First-principles data

- amorphous InGaZnO_x (In/Ga/Zn molar ratio 5/1/3), O atom (bonded to 2 In and 2 Zn; 3.08 Å from the defect) at an O vacancy holding one H (charge +1; as H on metal; the missing O was bonded to 2 In, 1 Ga and 1 Zn; nearest metals In at 2.0 Å, In at 2.2 Å, Zn at 2.5 Å, Ga at 2.8 Å and Zn at 3.6 Å): r²SCAN (remark: not checked against measurements; a learned potential made the glass; the structure isn't a minimum in HSE06; without the cell's charged background, about 0.2 eV higher per unit of positive charge; with the core hole its sign may differ) initial-state oxygen 1s core-electron binding energy minus its mean value in the film without defects -0.14 eV, O 1s binding energy shift in the initial-state approximation, relative to the same atom without the defect 0.03 eV